First-principles data

1. perovskite KTaO₃, +2.4% biaxial strain in the (111) plane, other dimensions held: revPBE (remark: doubtful: the result may have an error that comes from the set-up or the analysis) electron effective mass 0.43 m_e [experiment: unstrained KTaO3 (perovskite, Pm-3m): electron mass = 0.8 m_e (density-of-states, Seebeck coefficient)]
2. InB2N2Sb (P3m1), at 6 GPa: rev-vdW-DF2 volume 11.6 Å³/atom
3. SrAl2ZrO6 (R32): HSE06@PBE theoretical smallest direct gap 5.528 eV
4. ReTe2 (P-3m1): LAK magnetic moment 0.73 μB/atom
5. tetragonal MoWO₅ (I4mm): DFT-PBE density of states within about 0.2 eV of the Fermi level 0.403 states/eV per atom
6. orthorhombic Hf₃TiGe₄ (Cmmm): DFT-PBEsol theoretical band gap 0.00 eV
7. orthorhombic Ti₂NbVN₄ (Pmmm), -3% biaxial strain in the (001) plane: GFN1-xTB (tight binding) volume 8.0 Å³/atom
8. rhombohedral YSc₂InN₄ (R3̄m), -3.6% uniaxial strain along [0001]: DFT-HSE06 theoretical band gap 1.73 eV
9. SrCd2As2 (P-3m1), -1.2% biaxial strain in the (0001) plane: DFT-PBEsol lowest optical phonon at the zone centre (negative if imaginary) 61.77 cm⁻¹
10. tetragonal FeCoB₂ (I4̄m2), -0.75% biaxial strain in the (001) plane: DFT-PBE volume 7.9 Å³/atom
11. rhombohedral LiOH (R3m), -4.5% uniaxial strain along [0001]: GW (G0W0 from PBE) theoretical band gap 7.76 eV
12. rhombohedral Sr₃Nb₂O₈ (R3̄m): DFT-PBEsol volume 15.4 Å³/atom
13. orthorhombic PtPdSi₂ (Pmc2₁), +3.6% biaxial strain in the (010) plane: DFT-PBEsol density of states within about 0.2 eV of the Fermi level 0.255 states/eV per atom
14. trigonal ZnSiN₂ (P3m1), at 10 GPa: DFT-PBE theoretical smallest direct gap 0.898 eV
15. B2 RhAl (Pm-3m), at 5 GPa: DFT-PBEsol lattice constant a 2.950 Å, density 8.400 g/cm³, mean distance to the nearest neighbour 2.555 Å, shortest distance from Rh to its first shell of neighbours 2.555 Å, longest distance from Rh to its first shell of neighbours 2.555 Å, change in volume -2.204 % [experiment: RhAl (CsCl type, Pm-3m) at ambient pressure: a = 2.98 Å; RhAl (Pm-3m) at ambient pressure: density = 8.1 g/cm³ (X-ray)]
16. PtCoNi2Si4 (Pm), on the lattice of PtPdNi2Si4: DFT-PBE theoretical band gap 0.00 eV
17. trigonal Mg₂ZnO₃ (P3̄m1), +2% uniaxial strain along [0001]: DFT (LDA) lowest optical phonon at the zone centre (negative if imaginary) 149.6 cm⁻¹
18. cubic LiF (Fm3̄m), +1% uniaxial strain along [001], other dimensions held: DFT-PBE mean distance to the nearest neighbour 2.030 Å, shortest distance from Li to its first shell of neighbours 2.030 Å, longest distance from Li to its first shell of neighbours 2.050 Å
19. orthorhombic Al₄P₂AsSb (Pmm2), +3% uniaxial strain along [001]: SevenNet-0 (machine-learned potential) (remark: without LO-TO splitting) highest zone-center phonon 382 cm-1
20. TlTi5S8 (C2/m), +1.2% biaxial strain in the (001) plane: DFT-PBEsol density of states within about 0.4 eV of the Fermi level 0.593 states/eV per atom, energy relative to the unstrained cell 2.036 meV/atom, mean in-plane stress, positive in tension 1.563 GPa
21. MoGeSi (I4mm), +0.75% biaxial strain in the (001) plane: DFT-PBEsol energy relative to the unstrained cell 2.079 meV/atom, mean in-plane stress, positive in tension 3.245 GPa
22. 211 MAX phase Ti₂AlC: DFT (LDA) lowest optical phonon at the zone centre (negative if imaginary) 101.3 cm⁻¹
23. monoclinic Li₂V₃BiO₈ (C2/c): PBE+U lattice constant a 10.49 Å, lattice constant b 5.980 Å, lattice constant c 11.92 Å, β of the conventional cell 107.9 °
24. cubic CoNi₃Cu₈ (Pm3̄m), -2.4% biaxial strain in the (110) plane: SevenNet-l3i5 (machine-learned potential) volume 13.4 Å³/atom